{"compound": "wurtzite aluminum nitride", "system": "pair made of the N vacancy and S on the N site, charge +1, spin 1/2, about C1 symmetry, nucleus: Al with 3 N at 1.87 to 1.89 Å, 3.12 Å from the atom with the most spin", "method": "r2SCAN on HSE06 geometries", "quadrupole coupling eQVzz/h of ²⁷Al [MHz]": 10.3, "net spin on the atom (in its Voronoi cell) [electrons]": 0.155}
{"compound": "alpha-alumina", "system": "Ir interstitial, charge 0, spin 1/2, about C1 symmetry, nucleus: Al with 4 O at 1.76 to 2.01 Å and 1 Ir at 2.18 Å, 2.18 Å from the atom with the most spin", "method": "DD-PBE0 on HSE06 geometries", "remark": "this charge is never the stable one", "quadrupole coupling eQVzz/h of ²⁷Al [MHz]": -22.4, "net spin on the atom (in its Voronoi cell) [electrons]": -0.020}